[rev-vdW-DF2] the reaction CHC* + O* → C2* + OH* on Ru(10-15) (remark: not checked against measurements): reaction energy relative to isolated adsorbed species, without coadsorbate interactions = 0.38 eV
[rev-vdW-DF2] dissociation of adsorbed MoO2F2 into adsorbed MoOF2 and O on Mo(110) (remark: this method puts whole depositions too far uphill): reaction energy relative to isolated adsorbed species, without coadsorbate interactions = -0.38 eV
[ωB97M-V//r²SCAN+rVV10] a-SiO2 (4.1 OH/nm²), reaction O-H* + RuCp2 → O-Ru(C5H5)* + CpH (RuCp2 = bis(cyclopentadienyl)ruthenium) at a full inhibitor layer of butylphosphonic acid (bound by BuPO3H2 + OH* → PC4H10O3* + H2O; 3.4 per nm²), less one molecule per cell,, 1.45 nm² cell (remark: not checked against measurements; one patch of a glass that a learned potential made; the slab has a lower form): ΔE, separated reactants → adsorbed products = 0.72 eV
[rev-vdW-DF2//r²SCAN+rVV10] a-HfO2 (6.7 OH/nm²), reaction AlMe2(OiPr) → AlMe(OiPr)* + Me* (AlMe2(OiPr) = isopropoxodimethylaluminium), 1.19 nm² cell (remark: not checked against measurements; one patch of a glass that a learned potential made): ΔE, separated reactants → adsorbed products = -1.79 eV